{"formula": "MoIr9", "sg": "P-6m2", "xc": "PET-OMat-S (machine-learned potential)", "second-order elastic constant C44 [GPa]": 85.76, "ν_VRH": 0.320}
{"formula": "Sr2AlNbO6", "sg": "P4/mmm", "xc": "MACE-MPA-0 (machine-learned potential)", "second-order elastic constant C44 [GPa]": 103.1}
{"formula": "Cd4Zn2S3Se3", "sg": "P3m1", "xc": "Stillinger-Weber (force field)", "second-order elastic constant C44 [GPa]": 33.80, "ν_VRH": 0.262, "polycrystalline P-wave velocity [km/s]": 4.701, "polycrystalline transverse sound velocity [km/s]": 2.669, "θ_D from elastic constants [K]": 304.1}
{"formula": "Zr5C2N3", "sg": "R-3m", "xc": "MACE-MPA-0 (machine-learned potential)", "second-order elastic constant C44 [GPa]": 180.7, "ν_VRH": 0.233, "polycrystalline P-wave velocity [km/s]": 8.344, "polycrystalline transverse sound velocity [km/s]": 4.923, "θ_D from elastic constants [K]": 699.2}